- CH₃NCH₂* on Mo₃Si(110) (Si-terminated) with 11.8 O per nm² pre-adsorbed, slab cell with a surface area of 1.35 nm²: rev-vdW-DF2 (remark: the surface itself rearranges; the layer rearranges into a higher form than its reference, and a lower one may exist; the layer has a lower arrangement that the search missed) nearest surface Si distance from adsorbate C 1.90 angstrom, nearest surface Si distance from adsorbate N 1.78 angstrom, nearest surface Mo distance from adsorbate N 2.53 angstrom, longest C-H bond length in the adsorbate 1.10 angstrom, longest C-N bond length in the adsorbate 1.49 angstrom